First-principles data

Formula	Symmetry	Case	Method	Remark	Result
Ni(CH3NC(CH3)NCH2) adsorbed on Al-terminated Ni2Al3(10-11)	-	-	optB88-vdW//rev-vdW-DF2	the same calculation in rev-vdW-DF2 missed its lab check	ΔE_f [Ni(s), CH4(g), NH3(g), H2(g) reference] 1.97 eV
gaseous HfCl3(hmds)	-	name: (bis(trimethylsilyl)amido)trichlorohafnium	binary-encounter-Bethe (BEB) theory on Hartree-Fock orbitals with an ωB97M-V threshold	not checked against measurements	electron-impact total ionization cross section (TICS) at 70 eV 36.4 Å²; electron-impact total ionization cross section (TICS) at 100 eV 35.3 Å²; electron-impact total ionization cross section (TICS) at 200 eV 27.8 Å²; electron-impact total ionization cross section (TICS) at 500 eV 16.1 Å²; electron-impact total ionization cross section (TICS) at 1000 eV 9.72 Å²
A-La2O3	-	N_{O}–Y_{La} complex, charge 0, spin 1/2, on the O site with 6 La at a mean 2.73 Å, about Cs symmetry, nucleus: La with 6 O at 2.36 to 2.76 Å and 1 N at 2.77 Å, 2.77 Å from the atom with the most spin, mean of 2 alike	PBEsol on HSE06 geometries	-	∫(ρ↑ − ρ↓) dV over the atom's Voronoi cell 0.010 electrons
C atom in an interstitial position near the boundary between nitrided SiO2 and 4H-SiC polar faces	-	1.2 Å into the amorphous SiO2 from interface 1, the Si face, (0001), of 4H-SiC against nitrided SiO2, bonded to 1 C + 1 H at charge +2, bonded to 1 C + 1 H + 2 Si at charge -2	DFT (r2SCAN)	one site in one model; the defect moves or rebonds away from this site; not converged with the cell's size; the same calculation in HSE06 missed its lab check	+2/+1 trap level above the valence band edge of 4H-SiC 0.25 eV
gaseous SiF(NH2)	-	name: amidofluorosilicon	binary-encounter-Bethe (BEB) theory on G0W0 levels//ωB97X-D3(BJ)	not checked against measurements	electron energy at which the ionization cross section peaks 79 eV
gallium phosphide (GaP)	-	Cu_{Ga}, charge 0, spin 1, about C3v symmetry, nucleus: Cu with 4 P at 2.27 to 2.32 Å, part of the defect and with the most spin	PBEsol on HSE06 geometries	transition-metal guests' couplings missed their lab check; sensitive to the k-mesh; rough, as it's sensitive to the k-mesh; the orbital term is left out, and may be large	⁶³Cu anisotropic hyperfine constant b (A∥ = a + 2b) -23.8 MHz
molybdenum silicide (MoSi2)	I4/mmm	O interstitial migration	DFT (r2SCAN)	not checked against measurements	migration energy for three-dimensional diffusion excluding zero-point energy 0.93 eV; activation barrier for 3D migration including zero-point vibrational energy 0.90 eV
Ag	Fm-3m	phosphorus replacing silver at the pure edge (1/2)⟨110⟩ dislocation, 1/2⟨110⟩(111) slip system, dislocation line along ⟨112⟩, one defect every 9.9 Å along the dislocation	r²SCAN on PBEsol geometries	this method missed its lab check	E_b to the dislocation, positive if attractive 0.24 eV
bare (100)-oriented copper surface	-	ordered monolayer of the phosphonic acid C11H23O3P (R-PO(OH)2 → RPO3H* + ½ H2, R = undec-10-enyl)	BEEF-vdW on rev-vdW-DF2 geometries	not checked against measurements; a small difference, which magnifies errors; at one density or more, a proton has passed between the heads, so the equation gives their average form	reaction energy per additional molecule as coverage goes from 4.51 to 5.26 nm⁻² (negative if favourable) -0.6 eV
reaction of TaI5 with Si2Cl6 to form Ta(SiCl3)I4 and SiCl3I in the gas phase	-	-	transition-state theory with Eckart tunneling on ωB97M-V//ωB97X-D3(BJ)	not checked against measurements	log₁₀ of the second-order rate constant (cm³ molecule⁻¹ s⁻¹) in the infinite-pressure limit at 100 °C -41.8; log₁₀ of the second-order rate constant (cm³ molecule⁻¹ s⁻¹) in the infinite-pressure limit at 200 °C -36.4; log₁₀ of the second-order rate constant (cm³ molecule⁻¹ s⁻¹) in the infinite-pressure limit at 300 °C -32.9; log₁₀ of the second-order rate constant (cm³ molecule⁻¹ s⁻¹) in the infinite-pressure limit at 400 °C -30.4
Mn_4/RuO2(110) (clean surface)	-	-	DFT-PBEsol	the slab's magnetism may be an artefact; the same calculation in r2SCAN+rVV10 missed its lab check; reactions weren't searched for, so a lower one may exist	energy of a surface-bond-breaking form relative to the ground-state intact form -1.21 eV
amorphous indium-zinc oxide (1:5 In:Zn)	-	Zn atom (neighbours O at 1.94, 1.95, 1.98 and 2.08 Å; nearest metal Zn at 2.69 Å), quenched structure 3, no defects	LAK ΔSCF on r²SCAN geometries	not checked against measurements; a learned potential made the glass	ΔBE(Zn 2p) relative to the Zn mean in the defect-free film 0.15 eV
beta-Ga2O3	C2/m	Ti_{Ga}–Zn_{Ga} complex, charge +1, spin 1/2, on the Ga site with 4 O at a mean 1.84 Å and the Ga site with 6 O at a mean 2.00 Å, about C1 symmetry, nucleus: Ga with 4 O at 1.82 to 1.87 Å, 3.24 Å from the atom with the most spin	PBEsol on HSE06 geometries	the isotropic part lacks core polarization	⁶⁹Ga isotropic hyperfine coupling -26.7 MHz; b(⁶⁹Ga) (axial hf term, A∥ = a + 2b) 0.76 MHz
isolated slab with 6 metal-atom layers built from bulk P42/nmc Hf0.5Zr0.5O2 in the (101) orientation	-	indexed on a 3.6 × 3.6 × 5.2 Å cell, Hf and Zr in alternate planes, bare, doped with 1 Y for Hf and 1 interstitial H per 45 Å² cell, dopants in the middle layers	r²SCAN+rVV10	not checked against measurements; the doped film is only metastable; the k-mesh can miss a band edge	ionisation potential referenced to the higher of the two faces' vacuum levels 7.13 eV; ionization energy of the surface with the lower vacuum level 6.95 eV; E_EA on the high-vacuum-level side of the film 2.96 eV; EA (lower-vacuum-level face) 2.78 eV; calculated E_g (counting any surface states) 4.2 eV
In-site-doped In2O3 (Ia-3) with [Lu]/([Lu] + [In]) = 1.56% (4.8×10²⁰ cm⁻³)	-	periodic array of neutral dopants, site beside 6 O, at the undoped r2SCAN lattice, a competing form, moved to the site beside 6 O, site symmetry -3	DFT (r2SCAN)	not checked against measurements	ΔE relative to the preferred form with site symmetry 2 0.08 eV; average first-shell distance around lutetium 2.201 angstrom; Lu off-center displacement 0.00 angstrom
an extra La atom in amorphous Si4O5N2	-	mean over cells' lowest sites	PBEsol on r²SCAN geometries	not checked against measurements; a learned potential made the glass	(+3/+1) thermodynamic transition level above the valence band edge 0.74 eV; (+1/0) thermodynamic transition level above the valence band edge 3.30 eV
gallium nitride (GaN)	-	Cd_{Ga}–Mn_{Ga} complex, lowest-energy configuration for each charge state	DFT (r2SCAN)	not checked against measurements	relaxation volume ΔV_rel of the 0 charge state 7.5 Å3; slope of the defect formation energy versus biaxial strain in the (001) plane (tensile positive) for charge state 0 -179 meV/%; strain sensitivity of the defect formation energy under [100] uniaxial tensile stress, signed minimum over orientations (q = 0) -97 meV/%; strain derivative of the defect formation energy for uniaxial stress along [100] (tensile strain positive), charge state 0, maximum over defect orientations -42 meV/%
surface reaction CH2CCHC_ads → CHCCHC_ads + H_ads on RuAl(110), Al/Ru termination	-	-	harmonic transition-state theory on RPBE//rev-vdW-DF2	-	lg(k_fwd/s⁻¹) at 200 °C 8.7; lg(k_fwd/s⁻¹) at 300 °C 9.4; lg(k_fwd/s⁻¹) at 400 °C 10.0; log10 of the site-normalized backward rate constant in s⁻¹ at unit coverages, 300 °C 6.4
the reaction Si2H6* + F* → SiH3SiH2* + HF* on Si-terminated TaSi2(10-12) precovered with 15.7 F per nm²	-	1.53 nm² cell	RPBE//rev-vdW-DF2	the surface itself rearranges; the layer rearranges into a lower form than its reference; an adsorbed state may be short-lived; the layer has a lower arrangement that the search missed; the search may have missed a lower arrangement of the layer; may include a further rebuilding of the surface	reverse activation energy relative to the separately adsorbed products 1.93 eV
Ti2AlN	P63/mmc	Mn on Ti's site	RPBE on r²SCAN geometries	not checked against measurements	dissolution energy of Mn with elemental bulk Mn and Ti as reference states 1.81 eV
non-crystalline InGaZnO4 formed by cooling at 270 kelvin per picosecond	-	O atom (bonded to 1 In, 2 Ga and 1 Zn; 3.60 Å from the defect) at interstitial H (charge +1; as a hydroxyl; nearest metals Ga at 2.4 Å, Zn at 2.5 Å, Ga at 3.2 Å, Ga at 3.3 Å and In at 3.4 Å)	DFT (r2SCAN)	not checked against measurements; a learned potential made the glass; without the cell's charged background, about 0.2 eV higher per unit of positive charge; with the core hole its sign may differ	initial-state O 1s core-level binding energy shift relative to the O average in the defect-free film 0.70 eV; O 1s BE shift (initial state only, same atom, defective minus pristine) 0.29 eV
α-Al2O3	R-3c	Y_{Al}–Y_{Al} complex, charge +1, spin 1/2, about C1 symmetry, nucleus: Al with 6 O at 1.82 to 2.01 Å, 2.01 Å from the atom with the most spin	hybrid DFT (HSE06)	the isotropic part lacks core polarization	²⁷Al isotropic hyperfine coupling constant -12.7 MHz; ²⁷Al dipolar hyperfine coupling b (A_∥ = a_iso + 2b) 2.01 MHz
4-layer GaS slab in the AbbA/BccB/CbbC/BccB stacking order	-	atomic planes listed from the bottom, A/B/C for anions and a/b/c for cations	DFT (LDA)	not checked against measurements	calculated E_g 1.6 eV
otherwise clean Si(001)-2×1 with rebonded SB steps	-	reaction CH3* + H* → CH4(g) (recombinative desorption) at the two atoms of the upper terrace's last dimer (Si-CH3 and Si-H), 4.73 nm² cell	r²SCAN+rVV10	the steps were kept buckled, though a level form with spins is lower in some methods	R(C-H) in the transition-state geometry, new bond 1.37 angstrom; transition-state interatomic distance of the Si–C bond broken in the reaction 2.14 angstrom; transition-state interatomic distance of the Si–H bond broken in the reaction 2.02 angstrom; lower bound on ν_imag at the transition state 1208 cm^-1